When orthorhombic SrVO3Cl (Pnma) is calculated with r2SCAN, the DOS effective mass md* of the conduction band is 3.8 mₑ, the 300 K effective density of conduction-band states NC is 1.9e+20 cm^-3, the ΔE to next CB is 0.00 eV, the hole effective mass is 2.9 mₑ, the valence-band density-of-states effective mass is 5.3 mₑ and the effective density of states in the valence band at 300 K is 3.1e+20 cm^-3. When orthorhombic Mg2MnSe3 (Imm2) is calculated with r2SCAN+rVV10, the DOS effective mass md* of the conduction band is 0.60 mₑ, the 300 K effective density of conduction-band states NC is 1.2e+19 cm^-3, the CB1–CB2 separation within the CBM spin channel is 0.13 eV, the hole effective mass is 2.4 mₑ, the valence-band density-of-states effective mass is 3.2 mₑ and the effective density of states in the valence band at 300 K is 1.5e+20 cm^-3. When RbTlCaCl4 (I4mm) is calculated with r2SCAN+rVV10, the DOS effective mass md* of the conduction band is 3.6 mₑ, the 300 K effective density of conduction-band states NC is 1.7e+20 cm^-3, the ΔE to next CB is 0.80 eV, the hole effective mass is 3.3 mₑ, the valence-band density-of-states effective mass is 6.9 mₑ and the effective density of states in the valence band at 300 K is 4.6e+20 cm^-3. We ran r2SCAN on CsKTcO4 (P21/m) and found that its DOS effective mass md* of the conduction band is 3.6 mₑ, its 300 K effective density of conduction-band states NC is 1.7e+20 cm^-3, its CB1–CB2 separation within the CBM spin channel is 0.08 eV, its E_CBM(opposite spin) − E_CBM is 0.41 eV, its hole effective mass is 19 mₑ and its valence-band density-of-states effective mass is 9.6 mₑ. We ran r2SCAN on monoclinic Ca2LaAgS4 (P2/m) and found that its DOS effective mass md* of the conduction band is 1.0 mₑ, its 300 K effective density of conduction-band states NC is 2.7e+19 cm^-3, its ΔE to next CB is 1.46 eV, its hole effective mass is 1.4 mₑ, its valence-band density-of-states effective mass is 4.4 mₑ and its effective density of states in the valence band at 300 K is 2.3e+20 cm^-3. We ran r2SCAN+U on triclinic Cu2Mn(AsO4)2 (P-1) and found that its DOS effective mass md* of the conduction band is 4.6 mₑ, its 300 K effective density of conduction-band states NC is 2.5e+20 cm^-3, its CB1–CB2 separation within the CBM spin channel is 0.00 eV, its hole effective mass is 3.7 mₑ, its valence-band density-of-states effective mass is 6.2 mₑ and its effective density of states in the valence band at 300 K is 3.9e+20 cm^-3. We ran r2SCAN on monoclinic BaTi(AsO4)2 (C2/m) and found that its DOS effective mass md* of the conduction band is 2.7 mₑ, its 300 K effective density of conduction-band states NC is 1.1e+20 cm^-3, its ΔE to next CB is 0.41 eV, its hole effective mass is 2.5 mₑ, its valence-band density-of-states effective mass is 6.0 mₑ and its effective density of states in the valence band at 300 K is 3.7e+20 cm^-3. When monoclinic Sr2ZnAsN (P2_1/m) is calculated with r2SCAN, the DOS effective mass md* of the conduction band is 2.3 mₑ, the 300 K effective density of conduction-band states NC is 8.7e+19 cm^-3, the ΔE to next CB is 0.00 eV, the hole effective mass is 0.29 mₑ, the valence-band density-of-states effective mass is 0.64 mₑ and the effective density of states in the valence band at 300 K is 1.3e+19 cm^-3. When cubic Rb2ZnMnCl6 (Fm-3m) is calculated with r2SCAN+U+rVV10, the DOS effective mass md* of the conduction band is 0.34 mₑ, the 300 K effective density of conduction-band states NC is 5e+18 cm^-3, the CB1–CB2 separation within the CBM spin channel is 1.22 eV, the hole effective mass is 0.73 mₑ, the valence-band density-of-states effective mass is 1.6 mₑ and the effective density of states in the valence band at 300 K is 5.2e+19 cm^-3. We ran r2SCAN on Rb2TeO3 (P-3) and found that its DOS effective mass md* of the conduction band is 1.9 mₑ, its 300 K effective density of conduction-band states NC is 6.8e+19 cm^-3, its ΔE to next CB is 0.70 eV, its hole effective mass is 3.7 mₑ, its valence-band density-of-states effective mass is 3.4 mₑ and its effective density of states in the valence band at 300 K is 1.6e+20 cm^-3. When InS (P63/mmc) is calculated with r2SCAN+rVV10, the DOS effective mass md* of the conduction band is 0.18 mₑ, the 300 K effective density of conduction-band states NC is 1.9e+18 cm^-3, the ΔE to next CB is 0.80 eV, the hole effective mass is 0.42 mₑ, the valence-band density-of-states effective mass is 0.85 mₑ and the effective density of states in the valence band at 300 K is 2e+19 cm^-3. We ran r2SCAN+rVV10 on orthorhombic CsZnI3 (Cmc2_1) and found that its DOS effective mass md* of the conduction band is 0.49 mₑ, its 300 K effective density of conduction-band states NC is 8.6e+18 cm^-3, its ΔE to next CB is 0.00 eV, its hole effective mass is 1.7 mₑ, its valence-band density-of-states effective mass is 2.0 mₑ and its effective density of states in the valence band at 300 K is 7e+19 cm^-3.